DFT (PBE) predicts that Ni₂PtFe₃ [C2/m, #12] has a theoretical bandgap of 0.00 eV.
PBE+D3(BJ) gives a neutral bromine-site vacancy (VBr) in ZrTiBr₃Cl₃ [P31m, #157] (supercell of 24 atoms) a density of states within about 0.4 eV of the Fermi energy of 0.445 states/eV per atom, a spin polarization near the Fermi level of 58.48 %, a net spin magnetic moment per cell of 2.434 μB and a maximum atom-resolved spin moment of 0.802 μB.
DFT (PBE) gives Hf₂ZrTi₂N₅ [R3m, #160] a density of states within about 0.4 eV of the Fermi energy of 0.329 states/eV per atom.
DFT (PBEsol) predicts that arsenic incorporated on the sulfur sublattice (AsS) in Li₄SSe [R3̄m, #166] (dopant: As, 25%) has a theoretical largest eigenvalue gap in the neighborhood of the Fermi level of 1.831 eV and a theoretical ε(lowest unoccupied) − ε(highest occupied) of 0.000 eV.
DFT (PBEsol) gives a (100) slab of ZrTi₅N₆ [C2/m, #12] (film 12.8 angstroms in thickness) an E_surf of 1.73 J/m².
DFT (PBEsol) predicts that the (001) surface of W2MoSi6 [C222] (19.8 Å film) has an E_surf of 2.26 J/m².
r2SCAN+D3(BJ)-ATM gives TiAgAl₂ [P4/mmm, #123] a lowest zone-centre optic mode frequency (negative when imaginary) of 100.8 cm-1.
WC predicts that chlorine incorporated on the oxygen sublattice (ClO) (site 1 of 5) in K₂TaNbO₆ [C2, #5] (1 out of 18) (remark: doubtful: it includes the strain energy of another functional's geometry) has a substitution energy of 2.48 eV.
DFT (PBEsol) gives a thin film exposing the (001) face of Ta₂NbGe₄Si₂ (slab thickness of about 13 Å, indexed in the ordered cell, Ge atoms nearest the surface replaced with V) a density of states within about 0.2 eV of the Fermi energy of 0.915 states/eV per atom, a spin polarization near the Fermi level of -16.08 % and a maximum atom-resolved spin moment of 0.628 μB.
PBE+D3(BJ) gives TiGePTe₂ [R3m, #160] a length of lattice vector a of 3.593 Å, a length of lattice vector c of 29.79 Å, a ρ_calc of 6.083 g/cc, a mean distance to the closest neighbouring atom of 2.650 Å and an average spacing between neighboring layers of 9.928 Å.
DFT (PBE) predicts that a (101) slab of dizirconium silicide [I4/mcm, #140] (film 6.2 angstroms in thickness) has a density of states within about 0.2 eV of the Fermi energy of 1.019 states/eV per atom.
r2SCAN+rVV10 predicts that the (10-10) surface of wurtzite InN [P63mc] (9.2 Å film) (remark: doubtful: it includes the strain energy of another functional's geometry) has an E_surf of 1.62 J/m².